DFT results

crystal	space group	case	lab value	method	remark	result
calcium manganese oxide CaMn3O4	Pm-3m, No. 221	-	-	r2SCAN+U	-	largest atomic moment 4.29 μB; magnetisation 0.00 T; lead of parallel spins over the best other order -49 meV per magnetic atom
pyrochlore Zr2Nd2O7	-	temperature: 300	thermal conductivity = 1.6 W/(m K)	Boltzmann equation in r2SCAN	-	mean lattice thermal conductivity in r2SCAN at 300 K 1.76 W/(m K); lattice thermal conductivity in its worst direction at 300 K by the Boltzmann equation in r2SCAN 1.76 W/(m K); ratio of the best direction's lattice thermal conductivity to the worst's at 300 K by the Boltzmann equation in r2SCAN 1.00; mean width of the phonons, as a share of their frequency, in r2SCAN at 300 K 7.4 %; share of the lattice thermal conductivity that is tunnelling between modes at 300 K by the Boltzmann equation in r2SCAN 33.00 %
TmHO	F-43m, No. 216	temperature: 300	-	HSE06	-	lattice thermal conductivity along c at 300 K by the Boltzmann equation in HSE06 32.94 W/(m K)
magnesium zirconium nitride MgZrN2	R-3m, No. 166	-	-	r²SCAN	-	density 5.20 g/cm³; energy above competing phases 11 meV/atom; cohesive energy 5.84 eV/atom
cesium hafnium bismuth telluride CsHf3Bi4Te	P6/mmm, No. 191	-	-	r²SCAN	-	formation energy -0.43 eV/atom
LuGd3Ge4O14	R-3m, No. 166	-	-	r²SCAN	-	volume 11.2 Å³/atom
gallium aluminum titanium oxide GaAlTiO5	Amm2, No. 38	-	-	a learned potential, harmonic, on a structure that the potential relaxed and DFT didn't	-	lowest optical phonon at Γ (negative if imaginary) by a learned potential 132 cm⁻¹; highest phonon at Γ without the LO shift by a learned potential 894 cm⁻¹; lowest phonon among the waves that double the cell (negative if imaginary) by a learned potential 73 cm⁻¹; most imaginary phonon (negative, or 0 if there is none) by a learned potential 0 cm⁻¹; top of the phonon spectrum by a learned potential 968 cm⁻¹; mean phonon frequency by a learned potential 429 cm⁻¹
zinc molybdenum oxide ZnMo2O4	Fd-3m, No. 227	(211) facet	-	r2SCAN+U	may be polar	surface energy 1.80 J/m2